fourth transition state in the aqueous cleavage of the W-O bond of WO2(OH)-OWO2OH (a cluster model of WO3) by H2O2 (keeping its O-O bond), 3 further explicit waters, etchant at 1 mol/L, a path on which the metal first binds the new group; at this point: H transfer
functional: ωB97M-V/SMD//B3LYP-D4
Wiberg index of the scissile W–O bond to the leaving group: 0.23
IAO charge on the central W atom: 2.12 e
leaving-oxygen IAO charge: -0.86 e

transition state for hydrolysis of the W-O bond of the WO2(OH)-OWO2OH cluster model of WO3 in water, 3 further explicit waters, in pure water, hydrolysis; at this point: W-O breaks
functional: ωB97M-V/SMD//B3LYP-D4
Wiberg index of the scissile W–O bond to the leaving group: 0.05
leaving-oxygen IAO charge: -0.72 e

second transition state for W–O bond cleavage in WO2(OH)-OWO2OH (WO3 cluster model) by H3PO4 in aqueous solution, 6 further explicit waters, etchant at 1 mol/L, a path on which the metal first binds the new group; at this point: W-O breaks
functional: ωB97M-V/SMD//B3LYP-D4
remark: the vibrations don't confirm a saddle
Wiberg index of the scissile W–O bond to the leaving group: 0.05
IAO charge on the central W atom: 2.08 e
leaving-oxygen IAO charge: -0.74 e